Computed values

Q: What does LDA give for a Sn dopant on a Pd site in Pd₂In₃ (P3̄m1) (8.33% Sn-doped)?
A: The DOS near E_F (about ±0.4 eV) is 0.255 states/eV per atom.

Task: estimate the r²SCAN+SOC result for a neutral Sc vacancy (site 2 of 2) in Sc3Te4 (Cmmm) (28-atom cell).
Answer: DOS near E_F (about ±0.4 eV) 0.215 states/eV per atom

Task: estimate the PBEsol result for a Ga dopant on a Zn site in AgCuZnGeTe₄ (I4̄) (on 1 of 5 sublattice sites).
Answer: DOS near E_F (about ±0.4 eV) 0.210 states/eV per atom

Q: What does rVV10 give for a neutral Te vacancy defect (site 1 of 4) in Zr₃TiTe₈ (C2/m) (24-atom supercell)?
A: The DOS near E_F (about ±0.4 eV) is 0.572 states/eV per atom.

Q: What does HSEsol give for TiFeSi (P-62m)?
A: The DOS near E_F (about ±0.4 eV) is 0.393 states/eV per atom, the spin polarization near E_F is -33.71 % and the highest spin magnetic moment among all atomic sites is 2.627 μB.

Task: estimate the rev-vdW-DF2 result for a neutral Sc vacancy defect in ZrSc₃N₄ (Pm3̄m) (32-atom supercell).
Answer: DOS near E_F (about ±0.4 eV) 0.087 states/eV per atom

Q: What does r²SCAN give for a neutral Co vacancy defect in Sc₄CoPd₂Zn (R3̄m) (32-atom supercell)?
A: The DOS near E_F (about ±0.4 eV) is 0.652 states/eV per atom.

Q: What does PBEsol give for a neutral Ga-on-Cr antisite in TaCrGaC (P6̄m2) (32-atom supercell)?
A: The DOS near E_F (about ±0.4 eV) is 0.567 states/eV per atom, the spin polarization near E_F is 3.42 % and the highest spin magnetic moment among all atomic sites is 0.248 μB.

Q: What does r²SCAN+SOC give for neutral interstitial Mo in Ta₂Nb₂MoP₅ (P6̄m2) (30-atom supercell)?
A: The DOS near E_F (about ±0.4 eV) is 0.389 states/eV per atom.

Task: estimate the HSE06 result for Y₄RuIr₂ (R3̄m).
Answer: DOS near E_F (about ±0.4 eV) 0.455 states/eV per atom

Q: What does PBEsol give for a Pt dopant on a Ni site in Mo₇Ni (Im3̄m) (on 1 of 4 sublattice sites)?
A: The DOS near E_F (about ±0.4 eV) is 0.921 states/eV per atom.

Q: What does PBEsol give for a neutral Pt vacancy defect in MgPt₂Al (I4/mmm) (32-atom supercell)?
A: The DOS near E_F (about ±0.4 eV) is 0.300 states/eV per atom.

Task: estimate the HSE06 result for a Ni dopant on a Cu site in Ti₅Cu (Cmmm) (on 1 of 6 sublattice sites).
Answer: DOS near E_F (about ±0.4 eV) 0.858 states/eV per atom

Task: estimate the r²SCAN+D3(BJ) result for a W dopant on a Zr site in Ca₄Zr₃TaN₈ (R3̄m) (on 1 of 6 sublattice sites).
Answer: DOS near E_F (about ±0.4 eV) 0.203 states/eV per atom

Task: estimate the r²SCAN result for Hf₂Se₃ (R3̄).
Answer: DOS near E_F (about ±0.4 eV) 0.387 states/eV per atom

Task: estimate the r²SCAN+SOC result for a neutral C interstitial in Y₆Si₂PTe₃ (C2/m) (36-atom supercell).
Answer: DOS near E_F (about ±0.4 eV) 0.222 states/eV per atom

Task: estimate the PBEsol result for FeAuSb4 (P21/c).
Answer: DOS near E_F (about ±0.4 eV) 0.610 states/eV per atom

Q: What does PBEsol give for a Ga dopant on an Al site (site 1 of 6) in RhCu₃Al₆ (P3m1) (on 1 of 18 sublattice sites)?
A: The DOS near E_F (about ±0.4 eV) is 0.196 states/eV per atom.

Q: What does HSE06 give for Mo substituting for Si in TaSi2 (P3212) (1 in 18)?
A: The DOS near E_F (about ±0.4 eV) is 0.277 states/eV per atom.

Q: What does HSE06 give for LaTiGe3 (P63/mmc)?
A: The DOS near E_F (about ±0.4 eV) is 0.225 states/eV per atom.

Task: estimate the HSE06 result for Ti₃Ni (Imm2).
Answer: DOS near E_F (about ±0.4 eV) 0.739 states/eV per atom

Q: What does PBEsol give for MgSc2B6 (P6/mmm)?
A: The DOS near E_F (about ±0.4 eV) is 0.241 states/eV per atom, the VRH shear modulus G is 179.6 GPa, the Young's modulus (Voigt–Reuss–Hill average) is 406.4 GPa, the second-order elastic constant C11 is 487.4 GPa, the second-order elastic constant C12 is 60.76 GPa and the second-order elastic constant C13 is 51.35 GPa.

Task: estimate the HSE06 result for a neutral Ge-on-Au antisite (site 3 of 3) in Ba2Au4AlGe3 (P-4m2) (30-atom cell).
Answer: DOS near E_F (about ±0.4 eV) 0.359 states/eV per atom

Task: estimate the r²SCAN-L result for a neutral Cu vacancy defect in Ca₃Cu₂O₅ (Immm) (50-atom supercell).
Answer: DOS near E_F (about ±0.4 eV) 0.177 states/eV per atom

Q: What does vdW-DF3-opt2 give for an Au dopant on a Rh site (13-fold site) in YSc₂Rh₃ (P4/mmm) (on 1 of 12 sublattice sites)?
A: The DOS near E_F (about ±0.4 eV) is 0.513 states/eV per atom.

Q: What does r²SCAN+rVV10 give for Fe₂ZnAl (P4/mmm)?
A: The DOS near E_F (about ±0.4 eV) is 0.545 states/eV per atom, the spin polarization near E_F is -38.01 % and the highest spin magnetic moment among all atomic sites is 2.611 μB.

Q: What does r²SCAN+D3(BJ) give for TiReMoS3Se3 (Cm)?
A: The DOS near E_F (about ±0.4 eV) is 0.168 states/eV per atom and the alloy formation enthalpy from the Cm parent compounds TiMo₂S₃Se₃ and TiRe₂S₃Se₃ is -29.06 meV atom⁻¹.

Task: estimate the SOGGA result for a neutral Ca interstitial in CaPd2Sn (P63/mmc) (32-atom cell).
Answer: DOS near E_F (about ±0.4 eV) 0.464 states/eV per atom

Q: What does r²SCAN give for W₆Si₃CN₂ (P2)?
A: The DOS near E_F (about ±0.4 eV) is 0.383 states/eV per atom, the VRH shear modulus G is 105.2 GPa, the Young's modulus (Voigt–Reuss–Hill average) is 279.2 GPa, the alloy formation enthalpy from the Pmm2 parent compounds W₂SiN and W₂SiC is -11.93 meV atom⁻¹, the ν_VRH is 0.328 and the polycrystalline longitudinal sound velocity is 5.588 km/s.

Task: estimate the BEEF-vdW result for a neutral Pd-on-Sn antisite in Pd₅SnGe (P4/mmm) (28-atom supercell).
Answer: DOS near E_F (about ±0.4 eV) 0.389 states/eV per atom

Task: estimate the LDA result for a neutral Ca-on-Bi antisite (next to 6 Bi, 4 Ca and 2 In) in Ca₂InBi₅ (I4/mmm) (32-atom supercell).
Answer: DOS near E_F (about ±0.4 eV) 0.519 states/eV per atom

Q: What does PBEsol give for a neutral Si vacancy (next to 10 Mo) in Mo10Si5P (C2) (32-atom cell)?
A: The DOS near E_F (about ±0.4 eV) is 0.664 states/eV per atom.